First-principles data

Formula  System  Theory  Remark  Result
amorphous Ga-Zn mixed oxide with a molar Ga-to-Zn ratio of 1:5  Zn atom (bonded to 4 O; 3.20 Å from the defect) at an O vacancy with one H 2.6 Å away (charge -1; as H on metal; the missing O was bonded to 1 Ga and 2 Zn; the metals nearest to the vacant site are Zn at 1.4 Å, Zn at 1.5 Å, Zn at 1.8 Å, Ga at 2.5 Å and Zn at 2.9 Å)  r²SCAN  not checked against measurements; a learned potential made the glass; it may ionize in a larger cell; metals trap two of the electrons, and in HSE06 such forms are almost never as stable as charge +1; without the cell's charged background, about 0.2 eV higher per unit of positive charge; with the core hole its sign may differ  initial-state Zn 1s core-level shift (CLS) from the mean Zn binding energy in the defect-free film -0.28 eV; initial-state Zn 1s core-level binding energy shift relative to the same atom in the defect-free structure -0.14 eV
rutile (TiO2)  magnesium substituting for titanium adjacent to magnesium substituting for titanium, charge -1, spin 1/2, about C1 symmetry, nucleus: Mg with 6 O at 1.90 to 2.07 Å, part of the defect, 2.07 Å from the atom with the most spin  HSE06  this charge is never the stable one; the isotropic part lacks core polarization  smallest-magnitude principal value of the ²⁵Mg hyperfine tensor 1.29 MHz; principal value of A(²⁵Mg) with the second-largest magnitude 1.88 MHz; largest-magnitude ²⁵Mg A-tensor eigenvalue 2.14 MHz
reaction MoF5* → MoF4* + F* on Si-terminated tetragonal MoSi2(112) precovered with 6.5 CH3 per nm²  1.24 nm² cell  optB88-vdW//rev-vdW-DF2  the same calculation in rev-vdW-DF2 missed its lab check on clean surfaces' barriers; the surface itself rearranges; the layer rearranges into a higher form than its reference, and a lower one may exist; the layer has a lower arrangement that the search missed; the saddle has no imaginary mode on a rigid slab; may include a further rebuilding of the surface  forward barrier Ea,fwd, referenced to the adsorbed reactant 0.28 eV
amorphous In-Ga oxide (In:Ga = 1:5)  O atom (bonded to 1 In and 2 Ga; 2.50 Å from the defect) at an O vacancy (charge +2; the missing O was bonded to 3 Ga; nearest metals Ga at 1.9 Å, Ga at 2.2 Å, Ga at 2.8 Å, Ga at 3.0 Å and Ga at 3.3 Å)  LAK on r2SCAN geometries  such values missed their lab check; a learned potential made the glass; includes a lasting rearrangement of the glass; the sign means little, as η is near 1  ¹⁷O quadrupole coupling constant (C_Q) -4.18 MHz
In_Cd-doped wurtzite CdSe (P63mc, 1.39% of Cd sites, 2.4×10²⁰ cm⁻³)  periodic array of neutral dopants, at the undoped r2SCAN+rVV10 lattice, no spin-orbit coupling  r²SCAN  the same calculation in HSE06 missed its lab check  theoretical doping-induced change in the separation of the host-like conduction and valence band edges -0.034 eV
amorphous Si3N4 with 4.3 NH2 and 4.3 NH per nm²  band of the antisymmetric C-H stretch of CH3 bonded to N (the highest in wavenumber of 3 such; 2 modes per cell) at the reacting site after the step N-H* + Hf(NMe2)4 → N-Hf(NMe2)3* + HNMe2, 1.2 nm² cell  rev-vdW-DF2  not checked against measurements; one small patch, and a learned potential made the glass; the product may have lower forms  IIR per cell (E ⊥ surface) 0.2 km/mol
Pr-doped Pbcn HfO2 (12.5 cat.% Pr) with compensating O vacancies on 3.12% of O sites  stress-free, one quasi-random Hf28Pr4O62 cell  r²SCAN  not checked against measurements; the polar phase is strongly distorted  ΔE relative to the polar Pca2_1 phase 37.9 meV per formula unit
orthorhombic PbZrO3  gold interstitial defect  r²SCAN  -  Q_Bader(Au), q = +3 0.96 e; Q_Bader(Au), q = +1 0.22 e; Q_Bader(Au), q = -1 -0.59 e